Simulation summary

- tetragonal Al8In2N8SbAs in #81: TPSS (remark: doubtful: it includes the strain energy of another functional's geometry) mixing enthalpy with respect to I-4 InAl4N4As and I-4 InAl4N4Sb 5.688 meV atom⁻¹
- TaWMoSi6 in I4mm, neutral Si vacancy (next to 1 Mo, 5 Si and 4 W), 36-atom cell: DFT-r2SCAN density of electronic states g(E) within roughly 0.4 eV on either side of the Fermi level 0.295 states/eV per atom
- Cu4Sb4Se3STe4 in Pm: rev-vdW-DF2 mean Se–neighbor distance (3 nearest neighbors) 2.810 Å, mean S–neighbor distance (3 nearest neighbors) 2.688 Å
- Sc2Fe3Al in P63/mmc, (10-10) surface, 8.6 Å film: DFT-HSE06 (remark: doubtful: it includes the strain energy of another functional's geometry) surface energy γ 1.60 J m⁻²
- MnFeAl2 in I-4m2, Ge substituting for Al (site 2 of 2), 1 in 18: DFT-PBEsol energy of substitution 0.14 eV
- tetragonal Pt5MoV4 in #123, (110) face, 3.8 Å slab: vdW-DF-C09 (remark: doubtful: it includes the strain energy of another functional's geometry) surface energy γ 3.11 J m⁻²
- hexagonal close-packed tin, (0001) face, 5.3 Å slab: DFT-r2SCAN density of electronic states g(E) within roughly 0.2 eV on either side of the Fermi level 0.354 states/eV per atom
- orthorhombic Cu2Y2O5 in #62: HISS calculated largest Eg near the Fermi energy 3.338 eV, calculated occupied-unoccupied gap 0.364 eV
- monoclinic Ti3Si5C8 in #8, P(Si) (site 5 of 5), 1 out of 10: DFT-r2SCAN energy of substitution 1.00 eV
- tetragonal Pd6TaTe in #123, Pt(Pd) (next to 8 Pd and 4 Ta), 1 out of 24: r2SCAN+rVV10 density of electronic states g(E) within roughly 0.4 eV on either side of the Fermi level 0.492 states/eV per atom
- monoclinic Ga2SSeTe in #9, (010) face, 10.3 Å slab: DFT (LDA) IP 5.28 eV
- In2S3 in Cm, neutral In vacancy, 35-atom cell: DFT-PBEsol total magnetic moment per cell 1 μ_B, largest single-site spin moment (m_max) 0.314 μ_B
- CoTi2, thin (001)-oriented layer, roughly 10 Å in thickness, a {100} face of the cubic parent, outermost titanium substituted with niobium: PBEsol+SOC workfunction 4.51 eV
- tetragonal FeNaP in #129, (101) face, 9.8 Å slab: DFT-PBEsol ⟨dNN⟩ 2.389 Å, slab thickness between the outermost nuclei 9.082 Å, min. internuclear distance 2.124 Å
- tetragonal Rh5Mg4Ge in #123, (110) face, 6.5 Å slab: DFT-r2SCAN density of electronic states g(E) within roughly 0.2 eV on either side of the Fermi level 0.740 states/eV per atom
- ScAlN2 in Pm, Ga substituting for Al (site 3 of 4), 1 in 8: DFT-HSE06 energy of substitution 1.89 eV
- CaAg2AlS4 in I-42m: DFT (LDA) density of electronic states g(E) within roughly 0.4 eV on either side of the Fermi level 0.265 states/eV per atom
- La2Pd4GaAl3 in C222: r2SCAN+SOC density of electronic states g(E) within roughly 0.4 eV on either side of the Fermi level 0.612 states/eV per atom
- tetragonal In4Pd5Zr in #123, (110) face, 9.4 Å slab: DFT-r2SCAN surface energy γ 0.92 J m⁻²
- Rh4NiSi2 in R-3m, (0001) surface, 13.1 Å film: PET-OMat-S (machine-learned potential) surface energy γ 1.76 J m⁻²
- AuMgSr2, thin (110)-oriented layer, roughly 8 angstroms thick, using the ordered phase's crystallographic axes, outermost gold atoms replaced by silver: DFT-HSE06 workfunction 2.57 eV
- tetragonal HgSn2S3 in #139, (100) face, 7.9 Å slab: DFT-HSE06 IP 5.25 eV
- monoclinic TiMn2Se4 in #8: DFT (LDA) net magnetic moment μ 1.31 Bohr magnetons per atom
- ZrCu2Ga in Fm-3m, (110) surface, 4.3 Å film: rev-vdW-DF2 workfunction 4.52 eV